First-principles data

Within HSE06 hybrid DFT, vacancy-mediated Cl diffusion on the O sublattice in bixbyite In2O3 (triply positive) is found to have a 3D migration barrier of 2.00 eV.

Within r2SCAN meta-GGA, a (111) slab of B2 RhGa (top layer a half layer of Rh, then Ga) is found to have a surface energy per unit area of 1.6 J/m².

A (001) slab of Ga1 Ho1 Pd1 (space group Pnma) (top layer Ga, then Pd) was studied in r2SCAN meta-GGA, where its electron work function equals 4.2 eV.

V_{Zn} in As3 La1 Zn3 (space group Pnma) (4c (0.43, 0.25, 0.96)) was studied in HSE06 hybrid DFT, where its (-1/0) defect level above the top of the valence band equals 0.00 eV, its (-1/0) defect level below the bottom of the conduction band equals 0.44 eV, its (-2/-1) defect level above the top of the valence band equals 0.03 eV and its (-2/-1) defect level below the bottom of the conduction band equals 0.42 eV.

Within HSE06 hybrid DFT, Li on Sr's site in SrGa2O4 (space group P21/c) (site 4e at 0.22 0.61 0.23) is found to have a (0/+1) defect level above the top of the valence band of 0.38 eV, a (0/+1) defect level below the bottom of the conduction band of 4.19 eV, a (-1/0) defect level above the top of the valence band of 1.09 eV and a (-1/0) defect level below the bottom of the conduction band of 3.48 eV.

Within HSE06 hybrid DFT, Cu_{i} in C1 Ca4 N4 (space group Pnma) is found to have a (-1/+1) defect level above the top of the valence band of 2.22 eV, a (-1/+1) defect level below the bottom of the conduction band of 0.57 eV, a (-3/-1) defect level above the top of the valence band of 2.63 eV and a (-3/-1) defect level below the bottom of the conduction band of 0.16 eV.

Within DD-RSH-CAM, V_{O} in ilmenite-type LiNbO3 (space group R-3) (remark: further charges may be stable) is found to have a (0/+2) defect level above the top of the valence band of 4.92 eV, a (0/+2) defect level below the bottom of the conduction band of 1.92 eV, a (-1/0) defect level above the top of the valence band of 5.59 eV, a (-1/0) defect level below the bottom of the conduction band of 1.25 eV, a (-2/-1) defect level above the top of the valence band of 5.71 eV and a (-2/-1) defect level below the bottom of the conduction band of 1.13 eV.

A (001) slab of Cu1 Dy2 Ge6 (space group Amm2) (top layer 2 Ge, then Cu and, on the other side, top layer 2 Ge, then Dy) was studied in r2SCAN meta-GGA, where its mean surface energy γ equals 1.33 J/m² and its mean direction-averaged surface stress (tensile positive) equals 3.3 N/m.

Within r2SCAN meta-GGA, a (010) slab of Ru1 S1 Sb1 (space group P2_1/c) (top layer SbS, then Ru) is found to have a shift of the outer Sb atoms toward the vacuum, relative to the slab midplane of 0.07 Å and a shift of the outer S atoms toward the vacuum, relative to the slab midplane of -0.03 Å.

Within r2SCAN+U, a (1-10) slab of Ni9 O10 (space group P-1) (top layer O, then Ni, O, Ni and O) is found to have a direction-averaged surface stress (tensile positive) of 0.9 N/m.

AsS (space group Pbcn) was studied in r2SCAN+rVV10, where its area-normalized exfoliation energy equals 26.4 meV/Å^2, its exfoliation energy E_exf equals 114 meV atom⁻¹, its single-layer ionisation potential equals 5.22 eV, its single-layer electron affinity equals 3.56 eV and its single-layer thickness (outermost atoms, center to center) equals 3.24 Å.

Within HSE06 hybrid DFT, La on Zr's site next to Mg on Hf's site in HfZrO4 (space group Pc) (an ordered alloy) is found to have a binding energy (> 0 is attractive) for Fermi energy at mid-gap of -0.19 eV and a binding energy (> 0 is attractive) for Fermi energy at the conduction band edge of -0.19 eV.

V_{F} in Ba1 F12 Sb2 (space group P-1) (2i Wyckoff site with reduced coordinates (0.46, 0.78, 0.09)) was studied in r2SCAN+rVV10 with HSE06 band edges (remark: further charges may be stable), where its (0/+1) defect level above the top of the valence band equals 4.91 eV, its (0/+1) defect level below the bottom of the conduction band equals 2.48 eV, its (-1/0) defect level above the top of the valence band equals 5.50 eV and its (-1/0) defect level below the bottom of the conduction band equals 1.89 eV.

Within r2SCAN with HSE06 band edges, Nd_{Ca} in B1 Ca1 N3 Sr2 (space group P4/mmm) (at the chemical potential limit most favorable to the defect) is found to have a defect formation energy with EF halfway between the VBM and CBM of -0.08 eV.

A Ta_{Sn}-Sb_{Sn} pair in rutile SnO2 (space group P4_2/mnm) was studied in HSE06 hybrid DFT (remark: shallow levels aren't counted), where its lowest-energy charge state throughout the bandgap equals 2 e.

A (40-1) slab of Cr5 In1 Se8 (space group Cm) (top layer Se, then Cr, Se, 2 Se, Cr and In, from the bulk band edges) was studied in r2SCAN meta-GGA, where its EA equals 5.2 eV.

Cl_{O} in CaSiO3-walstromite (2i Wyckoff site with reduced coordinates (0.41, 0.38, 0.41)) was studied in r2SCAN with HSE06 band edges, where its emission bandwidth at 300 K for hole capture by a center of charge -1 equals 0.82 eV.

Zr8N7 (space group C2/m) was studied in r2SCAN meta-GGA, where its volume equals 13 Å^3/atom.

Li_{Mg} in Cd1 Mg2 O3 (space group P-3m1) (at the chemical potential limit most favorable to the defect) was studied in r2SCAN with HSE06 band edges (remark: further charges may be stable), where its defect formation energy at the valence band maximum (q = +1) equals 2.08 eV, its defect formation energy at the valence band maximum (q = 0) equals 1.30 eV and its defect formation energy at the valence band maximum (q = -1) equals 2.32 eV.

Ge migration by the interstitial mechanism in Al2O3 (corundum, charge +4) was studied in HSE06 hybrid DFT (remark: this method missed its lab check), where its 3D migration barrier equals 3.42 eV.

Within r2SCAN meta-GGA, Cu3MgFe2O8 (space group R-3m) is found to have a calculated band-gap energy of 0.0 eV.

P_{Si} in Ag4 Cd1 S7 Si2 (space group Cc) (4a site at x = 0.14, y = 0.19, z = 0.72, growth conditions giving the lowest defect formation energy) was studied in r2SCAN with HSE06 band edges, where its defect formation energy at the valence band maximum (q = +1) equals -0.45 eV, its defect formation energy at the valence band maximum (q = 0) equals 0.96 eV and its defect formation energy at the valence band maximum (q = -1) equals 2.38 eV.

N_{i} in B1 Ca3 N3 (space group P4/mmm) was studied in r2SCAN with HSE06 band edges, where its (0/+1) defect level above the top of the valence band equals 0.48 eV, its (0/+1) defect level below the bottom of the conduction band equals 0.85 eV, its (-1/0) defect level above the top of the valence band equals 0.70 eV, its (-1/0) defect level below the bottom of the conduction band equals 0.62 eV, its (-2/-1) defect level above the top of the valence band equals 0.98 eV and its (-2/-1) defect level below the bottom of the conduction band equals 0.34 eV.

A (001) slab of B1 F7 Sn2 (space group Pnma) (top layer Sn, then F, from the bulk band edges) was studied in r2SCAN+rVV10, where its ionization potential (IP) equals 6.8 eV.

V_{O} in Mg1 O6 Pt3 (space group Cmmm) (8p site (0.21, 0.37, 0)) was studied in r2SCAN with HSE06 band edges, where its unpaired-electron count n_unp at a net charge of 0 equals 0.00 and its unpaired-electron count n_unp at a net charge of -1 equals 1.

The (11-20) surface of Sc3Rh4Cu (space group R-3m) (ending in Sc3Rh4Cu over Sc3Rh4Cu) was studied in r2SCAN meta-GGA, where its direction-averaged surface stress (tensile positive) equals 2.1 N/m.

Within r2SCAN+U, a (100) slab of Ba1 O9 V4 (space group P2/c) (top layer a half layer of Ba, then O, from the bulk band edges) is found to have an EA of 2.4 eV.

S_{i} in Cd4 S1 Se3 (space group Pmn2_1) (at the chemical potential limit most favorable to the defect) was studied in r2SCAN+rVV10 with HSE06 band edges, where its defect formation energy with EF halfway between the VBM and CBM equals 1.43 eV.

Within r2SCAN+rVV10, a (100) slab of Ag1 Ba1 F1 Te1 (space group P4/nmm) (top layer Ag1 Ba1 F1 Te1, then Ag1 Ba1 F1 Te1) is found to have a shift of the outer Ag atoms toward the vacuum, relative to the slab midplane of -0.48 Å, a shift of the outer Ba atoms toward the vacuum, relative to the slab midplane of -0.15 Å, a shift of the outer Te atoms toward the vacuum, relative to the slab midplane of 0.20 Å and a shift of the outer F atoms toward the vacuum, relative to the slab midplane of -0.07 Å.

Ba2 O4 Ta1 (space group I4/mmm) was studied in r2SCAN+rVV10, where its area-normalized exfoliation energy equals 33.8 meV/Å^2, its exfoliation energy E_exf equals 76 meV atom⁻¹, its Fermi-level DOS of the isolated layer equals 0.26 per eV per atom, its work function W of the 2D sheet equals 2.80 eV and its net magnetic moment of the monolayer equals 0.50 μB per formula unit.

Within r2SCAN with HSE06 band edges, interstitial Li in PdSO4 (space group C2/c) (remark: further charges may be stable) is found to have a (0/+1) defect level above the top of the valence band of 1.90 eV and a (0/+1) defect level below the bottom of the conduction band of 1.25 eV.

Within r2SCAN meta-GGA, a (001) slab of Al3 C3 Sc4 Y2 (space group C2/c) (top layer 3 Al, then Y) is found to have an electron work function of 4.6 eV.